Computed values

Within HSE06+D3(BJ), TiTaSTe3 [P3m1] (on the lattice of ZrTaSTe3) is found to have a theoretical energy band gap of 0.0 eV. FeCo5Li2 [I4/mmm] (-2.4% uniaxial strain along [100], other dimensions held) was studied in PBEsol, where its average nearest-neighbor distance equals 2.365 Å, its shortest bond length from Fe to its first coordination sphere equals 2.361 Å and its maximum first-shell Fe–neighbour separation r_max equals 2.400 Å. Cr2Ru3Sn [P4/mmm] was studied in PBEsol, where its E_f equals 0.2 eV/atom. Within PBEsol, Hf2Zr2S7Se [P3m1] is found to have a theoretical smallest direct gap of 0.978 eV. CH6F6N3Sb [R-3m] was studied in r2SCAN+D4, where its electron effective mass m* equals 0.96 m0. Pt2AgCu2In [P3m1] was studied in SevenNet-0 (machine-learned potential), where its atomic volume equals 16 Å3/atom. Within GW (G0W0 from r2SCAN), SnH4 [C2/c] is found to have a theoretical energy band gap of 7.6 eV. Within HSE06, Al7As3Sb4 [R3m] is found to have a theoretical smallest direct gap of 1.116 eV. Ag3PSe4 [Pmn2_1] (+0.8% biaxial strain in the (100) plane) was studied in PET-OMat-S+D3(BJ) (machine-learned potential), where its E_strain equals 0.706 meV per atom and its mean in-plane stress σ∥ (positive = tensile) equals 0.589 GPa. Within MACE-MPA-0 (machine-learned potential), CdZn3Se3Te [R3m] is found to have an E_f of -0.6 eV/atom. Pd5P [C2/m] was studied in PBEsol, where its mean P-site bond distance (CN = 8) equals 2.456 Å. Within PBEsol, ordered Ti0.5Zr0.5N [C2/m] is found to have an atomic volume of 11 Å3/atom. Within PET-OMAD-S (machine-learned potential), CuHg2ScSe4 [Cm] is found to have an E_f of -0.6 eV/atom. Within PBEsol, FeMnPt3Ni [P4mm] (at 4 GPa) (remark: not the ground state) is found to have a net spin moment of 1.0 μB per atom. Within PBEsol, W5Ta4Co [P4/mmm] (on the lattice of Nb5Ta4Co) is found to have a DOS within ~0.2 eV of EF of 0.718 states/eV per atom, a spin polarization near EF of -5.95 % and a maximum local spin moment of 1.276 μ_B. Within SCAN, BaCaRuGaO6 [F-43m] (remark: not the ground state) is found to have a net spin moment of 0.3 μB per atom. Within r²SCAN, γ′-TiCo3 (+1.5% uniaxial strain along [111], other dimensions held) (remark: doubtful) is found to have a DOS within ~0.2 eV of EF of 0.840 states/eV per atom, an average band velocity magnitude at EF of 2.759 10⁵ m/s, a spin polarization near EF of -92.44 %, a maximum local spin moment of 1.292 μ_B, an E_strain of 2.668 meV per atom and a uniaxial normal stress (compression negative) of 5.478 GPa. ordered Si0.5Ge2.5N4 [Pm] (+1.8% shear strain between [001] and [010]) was studied in PBEsol, where its E_strain equals 0.833 meV per atom and its τ equals 1.230 GPa. Within PBEsol, ZrCo2Sb2 [P-3m1] (at 6 GPa) is found to have a DOS within ~0.2 eV of EF of 0.737 states/eV per atom. Within HSE06, ZnNiO2 [R3m] (spins parallel) is found to have a net spin moment of 0.5 μB per atom. MnRhCl6 [C2] (spins up-up-down) was studied in r2SCAN+rVV10, where its maximum local spin moment equals 3.849 μ_B and its ΔE vs. the calculation with initially parallel spins equals 0.723 meV per Mn atom. K2BaIrO4 [I-4m2] was studied in AK13 (remark: doubtful), where its electron effective mass m* equals 5.80 m0. Within LDA, MgIn2Se2S2 [C2] is found to have a hole conductivity effective mass (directional harmonic mean) of 0.340 m0. Within LDA, InAs [Cmcm] is found to have a DOS within ~0.4 eV of EF of 0.397 states/eV per atom.